Computed values

Task: estimate the r²SCAN+rVV10 result for Cd12Zn3GeSe16 (space group I-43m).
Answer: net magnetization 0.00 μB per atom

Task: estimate the r²SCAN+rVV10 result for a neutral Ge monovacancy (V_Ge) in AgGe3Te4 (space group Pm-3m).
Answer: change in total cell magnetization due to one vacancy 0.00 μ_B

Task: estimate the r2SCAN result for the (10-11) surface of hcp Sc (space group P63/mmc).
Answer: surface energy γ 1.27 J m-2

Task: estimate the r²SCAN+U result for Cr8ZrMo7F48 (space group R-3).
Answer: bulk elastic modulus 29 GPa

Task: estimate the r2SCAN result for an interstitial Cl atom (Cl_i) in ordered TiGe0.5Si1.5 (space group Pmmn) (remark: with the framework broken).
Answer: Eb of one added Cl atom -4.65 eV

Q: What does r2SCAN give for a (111)-oriented surface of TiNiIr2 (space group P4/mmm) (no spin)?
A: The E_vac − EF is 5.05 eV.

Task: estimate the r²SCAN with spin-orbit coupling result for RuGa3 (space group P42/mnm) (temperature: 300, doping: 20).
Answer: conductivity effective mass at an electron concentration of 10²⁰ cm⁻³ and 300 K 1.01 m0, n-type PF_max (300 K, τ = 10 fs) 13.6 μW/(cm K²), maximum n-type power factor along the best axis at room temperature (τ = 10 fs) 13.9 μW/(cm K²), p-type conductivity mass at room temperature and a doping level of 10²⁰ cm⁻³ 0.41 m0, maximum p-type power factor at room temperature (τ = 10 fs) 9.7 μW/(cm K²) and maximum p-type power factor along the best axis at room temperature (τ = 10 fs) 13.2 μW/(cm K²)

Q: What does r²SCAN+rVV10 give for the (11-20) surface of Sc3Ir2In3 (space group P-62m)?
A: The surface energy γ is 1.64 J m-2.

Task: estimate the r2SCAN result for Rb2Pd(IO3)6 (space group R-3).
Answer: E_form -0.57 eV atom⁻¹

Q: What does r2SCAN give for a (20-21)-oriented surface of SrMg2Bi2 (space group P-3m1)?
A: The surface energy γ is 0.52 J m-2.

Q: What does r²SCAN+rVV10 give for Tl2Ti4O9 (space group C2/m)?
A: The depth of the hole polaron level is 1.68 eV and the energy gain upon hole self-trapping is 0.566 eV.

Task: estimate the r²SCAN with independent particles and HSE06's gap, at long wavelengths result for Mg2Mn2Ta2O9 (space group P-3c1) (gap: HSE06, wavelength: 589, thickness: 500).
Answer: zero-frequency IPA refractive index n(0) 2.00 and static birefringence Δn (IPA) 0.055